DFT results

At the r2SCAN meta-GGA level, the (Ge_Zr + O_i) complex in monoclinic ZrO2 (charge -2, on the O site with 3 Zr at 2.05 to 2.16 Å, atom: Ge with 4 O at 1.80 to 1.84 Å, part of the defect) shows a ground-state q_Bader(Ge) of 2.45 e.

At the scalar-relativistic r2SCAN level, an isolated neutral As–Pd atom pair (lowest electronic state found, spin-unrestricted) (remark: spin-contaminated, so the true ground state's may differ) shows a N↑ − N↓ at 0.3 Å separation of 1.

According to LAK on r2SCAN geometries, an O atom (bonded to 1 In and 2 Ga; 2.73 Å from the defect) at an O vacancy (charge +2; the missing O was bonded to 3 In and 1 Ga; nearest metals In at 2.0 Å, Ga at 2.2 Å, In at 2.4 Å, In at 2.8 Å and Zn at 3.5 Å) in reduced-density amorphous InGaZnO4 (ρ = 4.75 g cm⁻³) (remark: such values missed their lab check; a learned potential made the glass) has an oxygen-17 quadrupolar coupling C_Q of 3.72 MHz.

According to rev-vdW-DF2, the reaction CCCC* → CCC* + C* on Ni/Si-terminated NiSi(111) (remark: this method missed its lab check; the saddle has no imaginary mode on a rigid slab; the surface itself rearranges; the barrier may be too low, as DFT didn't follow the whole path; the barrier may be far too high, as the path may not begin at the reactant's lowest pose) has an activation energy (E_a) relative to the adsorbed reactant state of 1.63 eV.

According to DD-r2SCAN, the (B_Si + C_O) complex in low quartz (SiO2) (in its lowest form at each charge) (remark: not checked against measurements) has a relaxation volume in charge state 0 of -11.8 Å^3.

At the ωB97M-V/SMD//B3LYP-D4 level, the third transition state in the aqueous cleavage of the Ge-O bond of Ge(OH)F2-OGe(OH)3 (a cluster model of GeO2) by water (3 further explicit waters, in pure water, associative path; at this point: H transfer) shows a Ge(central)–O(leaving) Wiberg index of 0.59, an IAO atomic charge at the Ge centre of 1.78 e and a charge of the departing O atom in the intrinsic atomic orbital basis of -0.95 e.

According to optB88-vdW//rev-vdW-DF2, the reaction SiH3F* → SiH3* + F* on Si-terminated MnP-type RhSi(011) (axes b < a < c) (remark: not checked against measurements) has a Δ_rE for separately adsorbed species of -0.98 eV.

At the rev-vdW-DF2 level, cyclo[CH2CH2CH2CH2CH2CH2CHCH] adsorbed on Ir(211) (remark: this method missed its lab check on binding energies) shows a Gibbs adsorption energy within the harmonic approximation at 200 °C and 10 Pa of -1.02 eV, a Gibbs adsorption energy within the harmonic approximation at 300 °C and 10 Pa of -0.74 eV and a Gibbs adsorption energy within the harmonic approximation at 400 °C and 10 Pa of -0.46 eV.

According to LC-ωPBE-D3(BJ)/SMD//B3LYP-D4, Si–Si hydrolysis of Si(SiH3)2(OH)-SiH3 (silicon cluster model, aqueous, H3PO4-assisted) (3 further explicit waters, etchant at 1 mol/L, direct path with no adduct) (remark: this method missed its lab check) has a free energy of activation ΔG_act (25 °C, max. rise from reactants or any prior minimum) of 135.8 kJ mol⁻¹ and a log10 of the reaction rate per bond in 1/s from the Eyring equation at 25 °C with 1 M etchant of -11.0.

According to scalar-relativistic r2SCAN, an isolated neutral O–P atom pair (lowest electronic state found) has a highest occupied molecular orbital energy at a separation of 0.35 Å of -4.73 eV, a highest occupied molecular orbital energy at a separation of 0.4 Å of -4.47 eV, a highest occupied molecular orbital energy at a separation of 0.45 Å of -4.22 eV, a highest occupied molecular orbital energy at a separation of 0.5 Å of -4.00 eV, a highest occupied molecular orbital energy at a separation of 0.6 Å of -3.59 eV and a highest occupied molecular orbital energy at a separation of 0.7 Å of -4.36 eV.

According to harmonic transition-state theory on r2SCAN+rVV10//rev-vdW-DF2, the reaction Ru(EtCp)(dmpd)* → Ru(CH3C(CH)CHC(CH2)CH3)(EtCp)* + H* on Ru(0001) precovered with 0.6 dmpd per nm² (1.59 nm² cell, dmpd: 2,4-dimethylpentadienyl) (remark: the same calculation in rev-vdW-DF2 missed its lab check on clean surfaces' barriers; may be too fast, as any rise to the separated fragments isn't counted) has a lg(k_fwd/s⁻¹) at 200 °C of 9.3, a lg(k_fwd/s⁻¹) at 300 °C of 9.6 and a lg(k_fwd/s⁻¹) at 400 °C of 9.8.

At the binary-encounter-Bethe (BEB) theory on Hartree-Fock orbitals with an ωB97M-V threshold level, gaseous Pt(allyl)2 (name: bis(allyl)platinum) (remark: not checked against measurements; Hartree-Fock's electronic state may differ from DFT's) shows a maximum total electron-impact ionization cross section of 20.9 Å² and an electron energy E_max at peak ionization cross section of 74 eV.

According to r2SCAN meta-GGA, wurtzite AlN co-doped with Li (4.17% of cation sites) and P (4.17% of cation sites) (stress-free, one quasi-random Al44Li2P2N48 cell) (remark: not checked against measurements) has an a of 3.102 Å and a lattice parameter c of 4.972 Å.

At the DD-PBE0 level, amorphous Ga2O3 with one O atom replaced by N (at an O site originally bonded to Ga at 1.83 Å, Ga at 1.91 Å, Ga at 1.92 Å) (remark: a learned potential made the glass; not checked against measurements, and a related check on crystals missed; a single hole may be bound too weakly; one site in one model) shows a charge-state transition level (+/0) under the CBM of 2.73 eV, a charge-state transition level (0/-) under the CBM of 1.94 eV, a charge-state transition level (+/0) referenced to the VBM of 2.00 eV and a charge-state transition level (0/-) referenced to the VBM of 2.79 eV.

According to r2SCAN on r2SCAN+rVV10 geometries, a Zr atom (bonded to 4 Cl, and to 2 Si of the surface) of intact adsorbed ZrCl4 on bare Si(100) p(2×2) surface with tilted dimers (coverage 0.85 per nm²) (remark: partly dissociated, with a bond stretched by over 18%; at best metastable, as a reacted form is lower) has a Bader atomic charge q(Zr) in the electronic ground state of 2.03 e.

At the ωB97X-D3(BJ) level, gaseous NiHI (name: hydridoiodonickel) shows a harmonic wavenumber of normal mode 1 of 3 in order of increasing frequency of 261 cm-1, a harmonic wavenumber of normal mode 2 of 3 in order of increasing frequency of 316 cm-1 and a harmonic wavenumber of normal mode 3 of 3 in order of increasing frequency of 1925 cm-1.